First-principles data

Crystal & Case & Method & Remark & Initial-state In 1s binding-energy shift (relative to its element's mean in the defect-free film) [eV] & Initial-state In 1s binding-energy shift (relative to the same atom without the defect) [eV] \\
\hline
melt-quenched amorphous InGaZnO$_{4}$ (quench rate 270 K/ps) & In atom (bonded to 5 O; to 6 O without the defect; 3.96 Å from the defect) at an O vacancy holding one H (charge -1; as H on metal; the missing O was bonded to 2 In and 1 Ga; nearest metals Zn at 1.7 Å, In at 2.0 Å, In at 2.5 Å, Zn at 3.0 Å and Ga at 3.5 Å) & DFT (r2SCAN) & not checked against measurements; a learned potential made the glass; it may ionize in a larger cell; metals trap two of the electrons, and in HSE06 such forms are almost never as stable as charge +1; without the cell's charged background, about 0.2 eV higher per unit of positive charge; with the core hole its sign may differ & 0.10 & -0.19 \\